Computed values

| Compound | Symmetry | Functional | Result |
|---|---|---|---|
| ScPd2Sb | No. 139 | r²SCAN | imaginary part of the interband dielectric function at 3 eV 11; imaginary part of the interband dielectric function at 5 eV 9.7 |
| MgNbZn6 | No. 123 | r²SCAN | imaginary part of the interband dielectric function at 0.5 eV 64; imaginary part of the interband dielectric function at 0.75 eV 50; imaginary part of the interband dielectric function at 1 eV 25; imaginary part of the interband dielectric function at 1.25 eV 28; imaginary part of the interband dielectric function at 1.5 eV 35; imaginary part of the interband dielectric function at 2 eV 28 |